Calculated properties

- Cs3Rb2CuSb2 (space group R-3m): SevenNet-l3i5 (machine-learned potential) volume 44.4 Å³ per atom
- HfZr2Ti4N7 (space group R3m, No. 160), O substituting for N (O_N) (site 4 of 7), 14.3% O: r2SCAN lattice constant a 3.094 Å, lattice constant c 53.52 Å, mean distance from the doped site to its 6 nearest neighbours 2.277 Å, change in volume per atom 0.125 %
- Bi2S2Se, I substituting for Se (I_Se) in a sheet, 1 in 7: PBEsol+D3(BJ) work function 4.85 eV
- RbCdSbCl6 (space group P312, No. 149): PBEsol energy of formation -1.25 eV per atom
- Ca3YPt4 (space group I4/mmm, No. 139), neutral Y vacancy defect (Vac_Y), 32-atom cell: HSE06 density of states within about 0.4 eV of the Fermi level 0.208 states/eV per atom
- Pd2Bi2TeSe (space group P21): r2SCAN energy of formation -0.37 eV per atom
- (11-20)-oriented La2Pd2SiAs surface (space group P-6m2, No. 187), 10.7 Å film: r2SCAN work function 3.69 eV
- MgCu5 (space group R32), (10-10) surface, 3.9 Å film: PBEsol work function 4.01 eV
- Al2O3 (space group Pbcn, No. 60), Te substituting for Al (Te_Al), 6.25% Te: mBJ net spin moment of the cell 1 μB, largest spin moment on one atom 0.479 μB
- (100)-oriented CaAu2In2 surface (space group I4/mmm, No. 139), 6.5 Å film: HISS (remark: doubtful: it includes the strain energy of another functional's geometry) surface energy 0.77 J/m²
- Cd4MnSe4Te (space group I-4, No. 82), As substituting for Te (As_Te), 1 in 4: r2SCAN computed widest gap near the Fermi level 0.861 eV, computed gap between filled and empty levels 0.000 eV
- Pt4SSe7 (space group P3m1), neutral H interstitial, 36-atom cell: vdW-DF-C09 density of states within about 0.4 eV of the Fermi level 0.221 states/eV per atom